{"compound": "AlGa2P3", "space_group": "P3m1, #156", "system": "(0001) plane strained biaxially by +2%, remaining dimensions unchanged", "method": "GW (G0W0 from LDA)", "calculated band gap [eV]": 2.11}
{"compound": "smithsonite (ZnCO3)", "space_group": "R-3c", "system": "-3% biaxial strain in the (10-10) plane", "method": "mBJ", "calculated band gap [eV]": 6.07}
{"compound": "Cd2SSe", "space_group": "P3m1", "method": "PBE+D3", "energy of formation [eV/atom]": -0.68}
{"compound": "cubic perovskite TiPbO3", "method": "optB88-vdW", "calculated smallest direct gap [eV]": 1.610}
{"compound": "FeRuTi2O6", "space_group": "R3, #146", "method": "WC", "volume [Å³/atom]": 10.2}
{"compound": "ZrSi2N4", "space_group": "P21/m", "method": "PET-OMat-S (machine-learned potential)", "energy of formation [eV/atom]": -1.16}
{"compound": "ZrGePbO6", "space_group": "P2", "method": "LAK", "calculated smallest direct gap [eV]": 2.678}
{"compound": "HfSSe", "system": "2D form", "method": "HSE06@PBE", "electron affinity [eV]": 4.66}
{"compound": "PbTiBa2O6", "space_group": "P4/mmm, #123", "system": "at 10 GPa", "method": "revPBE", "volume [Å³/atom]": 14.2}
{"compound": "Pd6FeMn", "space_group": "P4/mmm, #123", "system": "(001) plane strained biaxially by +1.5%, remaining dimensions unchanged", "method": "GGA-PBEsol", "density of states within about 0.2 eV of the Fermi level [states/eV per atom]": 0.735, "spin polarisation near the Fermi level [%]": -17.26, "largest spin moment on one atom [μB]": 3.845, "mean in-plane stress, positive in tension [GPa]": 5.715}
{"compound": "ZrSiC2", "space_group": "P63mc, #186", "method": "r2SCAN meta-GGA", "volume [Å³/atom]": 13.3}
{"compound": "RbH2PO4", "space_group": "P21/m, #11", "method": "r2SCAN meta-GGA", "energy of formation [eV/atom]": -1.95, "experiment": "RbH2PO4 (I-42d): formation enthalpy = -1562.9 kJ/mol, or -2.0248 eV/atom (298 K)"}
{"compound": "cuprite (Cu2O)", "system": "-1.2% equibiaxial strain in (110)", "method": "rigid-ion Morse (force field)", "energy relative to the unstrained cell [meV/atom]": 0.799, "mean in-plane stress, positive in tension [GPa]": -0.801}
{"compound": "FeGe2", "space_group": "Fmmm, #69", "system": "+2% equibiaxial strain in (110)", "method": "GGA-PBEsol", "lattice constant a [Å]": 4.980, "lattice constant b [Å]": 8.142, "lattice constant c [Å]": 8.412, "density [g/cm³]": 7.832, "mean distance to the nearest neighbour [Å]": 2.521, "shortest distance from Fe to its first shell of neighbours [Å]": 2.490, "experiment": "unstrained FeGe2 (tetragonal, I4/mcm): density = 7.7 g/cm³"}
{"compound": "CoMn2V3C", "space_group": "Fd-3m, #227", "method": "GGA-PBE", "volume [Å³/atom]": 11.4}
{"compound": "HgNa3", "space_group": "Fm-3m, #225", "system": "at 3 GPa", "method": "DFT-LDA", "density of states within about 0.2 eV of the Fermi level [states/eV per atom]": 0.388, "mean Fermi velocity [10⁵ m/s]": 8.429}